DFT results

Al1 In1 N6 Sc4 (Cmmm, No. 65) was studied in LDA, where its Sc2InN3–Sc2AlN3 mixing energy (I4/mmm endmembers as reference) equals 20.44 meV atom⁻¹.